| formula | space group | system | method | remark | result |
|---|---|---|---|---|---|
| (0 0 1)-oriented ordered Sn0.5Ge0.5O2 surface | P21/c, #14 | slab thickness = 10.2 Å | HSE | - | EA 6.0 eV |
| HgZn2S2Se | Imm2, #44 | - | Stillinger-Weber (force field) | - | lowest optical-branch frequency at the BZ center (negative for an imaginary mode) 82.01 cm-1 |
| scotlandite (lead(II) sulfite) | - | (0 1 0) face, slab thickness = 10.8 Å | PBE+rVV10L | doubtful: it includes the strain energy of another functional's geometry | surface energy per unit area 0.5 J m-2 |
| SnGeS2Se2 | Pm, #6 | atomically thin sheet, thickness 1 layer | HSE06@PBE | - | calculated direct band gap 1.031 eV |
| (11-20)-oriented Hg3SSeTe surface | P3m1, #156 | slab thickness = 8.9 Å | GGA-PBEsol | - | EA 4.5 eV |
| SnSSe | C2/m, #12 | atomically thin sheet, layer count 2 | DFT-LDA | - | EA 5.5 eV |
| (11-20)-oriented ordered CrAs0.5Sb0.5 surface | P-6m2, #187 | slab thickness = 3.8 Å | GGA-PBE | - | nearest-neighbor distance averaged over all atoms 2.533 Å; slab thickness between the outermost nuclei 3.087 Å; min. internuclear distance 2.478 Å |
| BaAgBi | P63/mmc | (11-20) surface, 4.9 Å film | GGA-PBEsol | - | EA 2.9 eV |